Simulation summary

With Tersoff (force field), we obtain for ordered Si₀.₅Ge₀.₅ (P3m1, no. 156) (+3% biaxial strain in the (0001) plane) a V/N of 22.3 Å^3/atom.

Calculations on Mo₂W₂NbTa (Amm2, no. 38) with PBEsol yield a maximum distance from Ta to its first-shell neighbors of 2.788 Å.

With PBE+D3, we obtain for Rb3Sb (Fm-3m) (at 2 GPa) an effective mass of electrons of 0.15 m_e.

With HSE06@PBE, we obtain for weberite-type TaY₃O₇ (C222₁, no. 20) (+2% uniaxial strain along [010]) a calculated minimum direct band gap of 5.662 eV.

With EAM (force field), we obtain for TiCuAl2 (R3m) a lowest zone-center optical phonon frequency (negative if imaginary) of 85.86 cm-1.

With HSE06@PBE, we obtain for anti-CdCl2-type Cs₂O a calculated electronic band gap of 2.32 eV. As measured, Cs2O (R-3m) has a band gap of 2.1 eV (n-type, approximate).

With PET-OMat-S (machine-learned potential), we obtain for Ga3P2N (Cc) a V/N of 17.3 Å^3/atom.

Calculations on AlGaCu₂O₄ (P3̄m1, no. 164) with B3LYP yield a calculated minimum direct band gap of 4.417 eV.

Calculations on Al₃ScO₆ (Cm, no. 8) (+2.4% biaxial strain in the (100) plane) with WC yield an E_strain of 10.16 meV per atom and a half-trace of the in-plane stress tensor (compression negative) of 6.555 GPa.

Calculations on SnGeSiN₄ (Pm, no. 6) (-2.4% biaxial strain in the (100) plane) with PBEsol yield a maximum distance from Si to its first-shell neighbors of 1.788 Å and a strain along the (100) plane normal of 2.077 %.

With PBE, we obtain for VMn₂BiO₇ (Cm, no. 8) a ΔEf of -1.77 eV/atom.

With SCAN, we obtain for As₂OTe₂ (P4/nmm, no. 129) (at 4 GPa) (remark: doubtful) an electronic density of states near the Fermi level (within about 0.2 eV) of 0.124 states/eV per atom.

With PBEsol, we obtain for AlCu₂ScO₄ (C2/m, no. 12) (+0.5% biaxial strain in the (001) plane) a unit-cell parameter a of 11.47 Å, a unit cell dimension b of 3.041 Å, a unit cell dimension c of 5.278 Å, a density of 4.808 g/cm^3, an average nearest-neighbor distance of 1.878 Å and a minimum first-shell coordination distance d_min of Al of 1.903 Å.

With MS2, we obtain for GeF₄ (I4/mmm, no. 139) (at 2 GPa) a calculated minimum direct band gap of 4.567 eV.

Calculations on ordered Sn₁.₅Ge₀.₅C (I4̄m2, no. 119) (+2% uniaxial strain along [110], other dimensions held) with PET-OMAD-S (machine-learned potential) yield an E_strain of 3.411 meV per atom and a σ (uniaxial, tension positive) of 2.738 GPa.

Calculations on Li₂K₂AsBr (R3m, no. 160) (at 2 GPa) with PBEsol yield a volume change of -10.75 %.